First-principles data

monoclinic Cu2SrBaS3 (No. 12) by r²SCAN => net magnetization 0.00 μB/atom
tetragonal In2CdGeAs4 (No. 111) by r²SCAN+rVV10 => net magnetization 0.00 μB/atom
orthorhombic NbO2I (No. 62) by r²SCAN+D4 => net magnetization 0.00 μB/atom
tetragonal SnLu2O4 (No. 87) by r²SCAN+rVV10 => net magnetization 0.00 μB/atom
cubic ScB3S6 (No. 205) by r²SCAN+rVV10 => net magnetization 0.00 μB/atom
rhombohedral FeNi2SbO6 (No. 146) by r²SCAN+U => net magnetization 0.50 μB/atom
tetragonal Co5SiP2 (No. 129) by r²SCAN+rVV10 => net magnetization 0.00 μB/atom
monoclinic Sn3Sc2Ba (No. 12) by r²SCAN (remark: the magnetic order is undecided) => net magnetization 0.09 μB/atom
monoclinic YPS4 (yttrium thiophosphate) (No. 14) by r²SCAN+rVV10 => net magnetization 0.00 μB/atom
orthorhombic Tc2LaNaO6 (No. 31) by HSE06 => net magnetization 0.00 μB/atom
orthorhombic Ba2Fe2O5 (dibarium ferrite) (No. 63) by r²SCAN => net magnetization 0.00 μB/atom
orthorhombic RhLaB (No. 38) by r²SCAN => net magnetization 0.00 μB/atom
monoclinic HgBaGe2O6 (No. 4) by r²SCAN => net magnetization 0.00 μB/atom
tetragonal Ta6GeBi (No. 123) by r²SCAN => net magnetization 0.00 μB/atom
orthorhombic WMnMg2N4 (No. 31) by HSE06 => net magnetization 0.00 μB/atom
orthorhombic CoMn3P3 (No. 62) by r²SCAN+rVV10 (remark: the magnetic order is undecided) => net magnetization 0.00 μB/atom
HfCuAg2 (P21/m) by r²SCAN (remark: the magnetic order is undecided) => net magnetization 0.02 μB/atom
tetragonal Fe5Si3 (No. 140) by r²SCAN => net magnetization 0.00 μB/atom [measured: Fe5Si3 (D8_8 (Mn5Si3 type), P63/mcm): saturation moment per atom 0.606 μB (0 K)]
trigonal Nb3N2 (No. 162) by r²SCAN => net magnetization 0.00 μB/atom
monoclinic AlBi2O5 (No. 9) by r²SCAN+rVV10 => net magnetization 0.00 μB/atom
hexagonal VNb2N3 (No. 189) by r²SCAN => net magnetization 0.00 μB/atom
orthorhombic In2AuPd (No. 63) by r²SCAN+rVV10 => net magnetization 0.00 μB/atom
triclinic Re2MoNaO6 (No. 1) by r²SCAN => net magnetization 0.00 μB/atom
orthorhombic MoScMnO4 (No. 74) by r²SCAN+U => net magnetization 0.00 μB/atom